W2Mo (space group Cmme)
functional: PET-MAD-S 1.6 (machine-learned potential)
V/N: 16 Å^3/atom

GeBiSbTe4 (space group Cm)
functional: rev-vdW-DF2
V/N: 32 Å^3/atom

AlGa2NP2 (space group Imm2)
functional: PET-MAD-S 1.6 (machine-learned potential)
V/N: 17 Å^3/atom

SnGeSiC (space group Pmn2_1)
functional: PET-OMat-S (machine-learned potential)
V/N: 18 Å^3/atom

Al2GaInZn2O8 (space group C2/m)
functional: SevenNet-l3i5 (machine-learned potential)
V/N: 11 Å^3/atom

AlSi2 (space group R-3m)
functional: r²SCAN
V/N: 17 Å^3/atom

LiNa3C2O6 (space group Cm)
functional: MACE-MPA-0+D3(BJ) (machine-learned potential)
V/N: 11 Å^3/atom

NbTaLi2O6 (space group I4mm)
functional: PBE
V/N: 13 Å^3/atom